Simulation summary

Calculations on Pt4Si3Ge5 (space group P-43m) with HSE06 (remark: doubtful) yield a mixing energy relative to PtSi$_{2}$ and PtGe$_{2}$ in the Fm$\bar{3}$m structure of 29.05 meV/atom.